Computed values

ωB97X-D3(BJ) run on gaseous Ta(O)Me, name: methyloxotantalum finished: Hirshfeld atomic charge of Ta = 0.50 e, Hirshfeld atomic charge of O = -0.38 e, Hirshfeld charge of the methyl ligand = -0.12 e
optB86b-vdW run on anti-aligned HfSe₂-on-GaSe bilayer in the AbbA BaC registry, sites lettered from the bottom, anions in capitals, strained to a common lattice (remark: not checked against measurements) finished: VBM relative to the vacuum level above = -5.681 eV, CBM energy referenced to the top-surface vacuum level = -5.124 eV
PBEsol ΔSCF on r²SCAN+rVV10 geometries run on bare Cu(111) surface, surface Cu atom (bonded to 9 Cu, and to Ge of the adsorbate; level with the adsorbate-free surface's top heavy atom; one of 2 alike) beside intact adsorbed Ge2H6, coverage 1.14 per nm² (remark: its lab check passed, but had no case like this; partly dissociated, with a bond stretched by over 18%; at best metastable, as a reacted form is lower) finished: EB(Cu 2p3/2) (EF = 0, calibrated to one experimental line) = 932.62 eV, EB(Cu 2p3/2) − EB(substrate Cu 2p3/2) = -0.19 eV
r²SCAN+rVV10 run on clean (100) surface of TiN, reaction [C4H9S]* + MoF6 → F* + [C4H9S]MoF5 at a full inhibitor layer of butanethiol (bound by BuSH → C4H9S* + ½ H2; 5.6 per nm²), less one molecule per cell,, 1.78 nm² cell (remark: not checked against measurements; from a constrained structure, not a true saddle; the products lie above the transition state; the reference layer relaxed to a lower form; the top may be a constrained point on the way into the layer) finished: ΔE‡ relative to the separated reactants = -0.99 eV
B2GP-PLYP-D3(BJ)//ωB97X-D3(BJ) run on gas-phase dissociative ionization e⁻ + CuCp(NH3) → Cu(NH3)⁺ + Cp + 2 e⁻ (remark: not checked against measurements) finished: thermochemical threshold at 0 K = 9.11 eV
optB86b-vdW run on parallel bilayer of GaS on H-MoTe2 in AbA CaaC stacking, sites lettered from the bottom, anions in capitals, strained to a common lattice (remark: not checked against measurements) finished: VBM relative to the vacuum level above = -5.046 eV, CBM energy referenced to the top-surface vacuum level = -3.989 eV
rev-vdW-DF2 run on decomposition of SiCH₂CHCH₂* into CH₂CHCH₂* and Si* over Co/Si-terminated CoSi(100) (remark: this method missed its lab check) finished: forward barrier Ea,fwd, referenced to the adsorbed reactant = 0.84 eV
PBEsol on HSE06 geometries run on cassiterite (SnO₂), Sn-site Ti (Ti_Sn), charge +1, spin 1/2, about C2v symmetry, nucleus: Ti with 6 O at 1.85 to 2.21 Å, part of the defect, 2.21 Å from the atom with the most spin (remark: not checked against measurements) finished: e²qQ/h of ⁴⁷Ti = -16.9 MHz
scalar-relativistic r²SCAN run on isolated system of one neutral phosphorus atom and one neutral antimony atom, lowest electronic state found, the interaction energy over the bare nuclei's repulsion (remark: not checked against measurements) finished: interatomic screening function at 1.3 Å separation = 0.00436, interatomic screening function at 1.4 Å separation = 0.00300, interatomic screening function at 1.5 Å separation = 0.00192, interatomic screening function at 1.6 Å separation = 0.00109, interatomic screening function at 1.8 Å separation = 8e-06, interatomic screening function at 2 Å separation = -0.000517
RPBE run on Ir on Ag(110) in pseudomorphic registry (remark: the same calculation in r2SCAN+rVV10 missed its lab check on wetting) finished: energy cost per film atom of growing monolayer 1 from strain-free bulk metal (negative when wetting is favoured) = 2.32 eV, change in surface energy on adding the first monolayer, relative to the bulk metal = 2.96 J m⁻², −E_ads per atom for the first monolayer, relative to free atoms (positive = bound) = 4.21 eV, energy change per atom on swapping the first monolayer with the substrate's outermost layer = -0.65 eV
scalar-relativistic ωB97M-V run on isolated system of one neutral fluorine atom and one neutral nickel atom, lowest electronic state found, relative to the separate atoms (remark: not checked against measurements) finished: pair interaction energy at an interatomic distance of 1.5 Å = -3.328 eV
r²SCAN+rVV10 run on free-standing wurtzite (P6_3mc) GaN(112̄0) slab with 11 cation layers, bare (remark: not checked against measurements) finished: mean bond length of surface nitrogen with 3 cation neighbours = 1.87 angstrom, ⟨q_Bader⟩ of surface N_3c = -1.53 e
r2SCAN run on YRuB2 (Pnma), r2SCAN structure, axes b < a < c finished: ⟨vF⟩ = 2.02 ×10⁵ m/s
PBEsol on rescaled r²SCAN geometries (VASP) run on Si (Fd-3m), interstitial Ar at the coherent twin boundary on (111), charge 0 (remark: not checked against measurements) finished: E_seg at the most favorable fault site, negative for attraction to the fault = -1.593 eV
CCSD(T)//ωB97X-D3(BJ) run on gas-phase ion-pair formation e⁻ + MeCH=NH → HCNH⁺ + CH3⁻ + e⁻, parent molecule: ethanimine (remark: not checked against measurements) finished: thermochemical threshold at 0 K = 10.75 eV
HSE06 run on 4H-SiC (P6₃mc, #186), C-site Cl (Cl_C), 4H polytype, charge 0, spin 1/2, on the hexagonal site of C, about Cs symmetry, nucleus: C with 4 Si at 1.88 to 1.89 Å, 4.38 Å from the atom with the most spin, mean of 2 alike finished: ¹³C isotropic hyperfine parameter a_iso = 20.4 MHz, ¹³C anisotropic hyperfine parameter b (A∥ = a + 2b) = 1.55 MHz, Voronoi spin population of the atom = 0.016 electrons, local s-channel spin population (PAW-sphere projection) = 0.003 electrons, Np↑ − Np↓ in the atom's PAW sphere = 0.009 electrons
r²SCAN+rVV10//rev-vdW-DF2 run on solid Ga(hmds)(C7H13N)H2 (C7H13N has SMILES C1CN2CCC1CC2), molecular crystal, space group P21/c, 4 formula units per primitive cell (remark: the same calculation in rev-vdW-DF2 missed its lab check on differences between like compounds) finished: vibrationless sublimation energy Δ_subE at 0 K = 129.5 kJ/mol, latent heat of sublimation at 298 K, estimated by subtracting 2RT from the static energy = 124.6 kJ/mol
r²SCAN+rVV10//rev-vdW-DF2 run on reaction Rh(cod)Cp(g) + 13/2 N2H4(g) → Rh(s) + 13 HCN(g) + 15 H2(g), cod: 1,5-cyclooctadiene (remark: this method missed its lab check, putting depositions too far uphill) finished: electronic reaction energy ΔEr = 17.68 eV, reaction Gibbs energy at 200 °C with all gaseous species at partial pressures of 1 bar = -0.45 eV, reaction Gibbs energy at 300 °C with all gaseous species at partial pressures of 1 bar = -3.37 eV, reaction Gibbs energy at 400 °C with all gaseous species at partial pressures of 1 bar = -6.33 eV
r²SCAN+rVV10 run on unsupported monoclinic θ-Al₂O₃(100) film (C2/m, 2 cation layers), indexed on a 11.8 × 2.9 × 5.6 Å cell, bare (remark: not checked against measurements) finished: mean bond length of surface oxygen with 3 cation neighbours = 1.87 angstrom, ⟨q_Bader⟩ of surface O_3c = -1.66 e
transition-state theory on HSE06-D3(BJ)//r²SCAN+rVV10 run on amorphous SiO₂ with 4.1 OH per 100 Å² of surface, reaction Ru(tmm)(CO)3 → Ru(tmm)(CO)2* + CO (Ru(tmm)(CO)3 = tricarbonyl(trimethylenemethane)ruthenium) at a full inhibitor layer of CF3COOH (bound by CF3COOH + OH* → C2O2F3* + H2O; 3.4 per nm²), 1.45 nm² cell, gas at 10 Pa (remark: not checked against measurements; an unconfirmed saddle; one patch of a glass that a learned potential made; the slab has a lower form; with estimated vibrations) finished: common logarithm of the forward reaction rate coefficient (per second, from the adsorbed state) at 250 °C = -9.9
HSE06 run on baddeleyite-type HfO₂, H-F pair (Hᵢ–F_O), on the O site with 3 Hf neighbours at a mean 2.08 Å, net spin 0 μB at charge +2 and 1 μB at charge +1 (remark: one charge is never the lowest (negative U); the pair isn't bound at some charges) finished: mass-weighted atomic displacement between the relaxed +2 and +1 charge states = 2.32 amu^½ Å, ΔR_max between charge states +2 and +1 = 0.19 angstrom
r2SCAN run on a-InGaZnO (In:Ga:Zn = 1:4:1), O atom (neighbours Ga at 1.87 Å (which has 4 O), Zn at 2.18 Å (4 O), Ga at 2.23 Å (4 O), In at 2.25 Å (6 O); 2.93 Å from the defect) at an O vacancy (charge +1; the missing O was bonded to 1 Ga and 2 Zn; nearest metals Zn at 1.6 Å, Ga at 2.0 Å, Zn at 2.2 Å, Ga at 3.2 Å and In at 3.6 Å) (remark: a learned potential made the glass; this form is never the stable one in HSE06) finished: l = 0 component of the spin population in the atom's PAW augmentation sphere = 0.004 electrons, np↑ − np↓ within the atomic PAW sphere = 0.057 electrons
r2SCAN run on a-GaZnO (Ga:Zn = 1:2), O atom (bonded to 4 Zn at 1.95 to 2.09 Å), defect-free, quenched sample 2 (remark: such values missed their lab check; a learned potential made the glass) finished: electric quadrupole coupling constant C_Q of the O-17 nucleus = -1.84 MHz, ηQ = 0.49
ωB97X-D3(BJ) run on gaseous SFBr⁺, doublet, cation of: bromofluorosulfur finished: zero-point vibrational energy = 0.109 eV
r²SCAN molecular dynamics run on MgO (Fm3̄m, #225), knocked-on magnesium atom, bonded to 6 O, 184-atom cell at 0 K, kicked along [-1 -0.15 0.14], 12° from pointing at a bonded neighbour, on a line that passes 0.4 Å from the O atom 2.0 Å ahead, one trajectory after a recoil of 81 eV finished: kinetic energy of the primary knock-on atom at 3.11 fs = 72.51 eV, kinetic energy of the primary knock-on atom at 4.47 fs = 53.68 eV, kinetic energy of the primary knock-on atom at 7.07 fs = 19.77 eV, kinetic energy of the primary knock-on atom at 10.05 fs = 14.49 eV, kinetic energy of the primary knock-on atom at 15.16 fs = 9.69 eV, kinetic energy of the primary knock-on atom at 22.86 fs = 2.08 eV
ωB97X-D3(BJ) run on gaseous Mo(PhEt)⁺, doublet, cation of: (ethylbenzene)molybdenum finished: smallest molybdenum–carbon internuclear separation (central atom to ligand) = 2.125 angstrom, longest Mo(center)–C(ligand) distance = 2.188 angstrom
PBE0-D3(BJ) run on gaseous AsH2(NEt2) finished: shortest As–H bond distance between the central atom and a ligand = 1.519 angstrom, maximum As-H distance between the central atom and its ligands = 1.538 angstrom, r(As-N) between the central atom and the ligand = 1.851 angstrom, intrinsic atomic orbital charge on the central As = 0.35 e, Bader charge of the central As atom = 1.04 e
harmonic transition-state theory on optB88-vdW//rev-vdW-DF2 run on dissociation of adsorbed WI₂ into adsorbed WI and I on W(110) (remark: the same calculation in rev-vdW-DF2 missed its lab check on barriers; a bond is so stretched that an adsorbate may be little more than its pieces; the path may not begin at the reactant's pose) finished: log10 k_fwd (s⁻¹) at 200 °C = 8.0, log10 k_fwd (s⁻¹) at 300 °C = 8.7, log10 k_fwd (s⁻¹) at 400 °C = 9.3
r²SCAN+rVV10 run on amorphous Si3N4 with 4.3 NH2 and 4.3 NH per nm², reaction N-H* + Ru(tmm)(CO)3 → N-Ru(CO)3(tmm·H)* (Ru(tmm)(CO)3 = tricarbonyl(trimethylenemethane)ruthenium) at a full inhibitor layer of benzotriazole (bound by benzotriazole + NH2* → C6H4N3* + NH3; 3.4 per nm²), 1.16 nm² cell (remark: not checked against measurements; its edge-sharing tetrahedra may be unusually reactive; one patch of a glass that a learned potential made; the slab has a lower form) finished: reaction energy from the separated reactants to the adsorbed products = 1.74 eV
RPBE ΔSCF on r²SCAN+rVV10 geometries run on half-monolayer (2×1) phase of O in triply coordinated sites on Mo(110), surface O atom (bonded to 3 Mo, and to Si of the adsorbate; 0.3 Å above the adsorbate-free surface's top heavy atom) beside reacted Si(nPr)Cl3 (split into C3H7Cl2Si (on O) and Cl (on Mo)), coverage 0.89 per nm² (remark: its lab check passed, but had no case like this; other products may be lower) finished: EB(O 1s) (EF = 0, calibrated to one experimental line) = 531.73 eV
r²SCAN-D4/SMD//B3LYP-D4 run on cleavage of the Ti-N bond by aqueous F⁻ in the Ti(OH)₃-NH₂ cluster model of an oxidized Ti nitride surface, 3 further explicit waters, etchant at 1 mol/L, a path on which the metal first binds the new group (remark: this method missed its lab check; the change with temperature is unreliable; the metal has fewer neighbors than in many solids, so may react far more easily than its film; the metal may hold too few waters; ωB97M-V's barriers on metals are below measured ones) finished: common logarithm of the transition-state theory (TST) rate per bond per second in 1 molar etchant at 80 °C = 9.5
LDA on r²SCAN+rVV10 geometries run on orthorhombic (Pca2_1) Hf₀.₅Zr₀.₅O₂(111) ferroelectric capacitor with Ru(0001) electrodes at zero bias, 6 cation planes thick, ordered alloy, hcp Ru strained to fit the film, abrupt single-domain model, polarization counted from cubic fluorite, with 1/2 O added for each outermost cation at its top interface, polarized toward the top interface (remark: not checked against measurements) finished: out-of-plane electric field in the film (negative when opposite to the polarization) = 3.3 MV/cm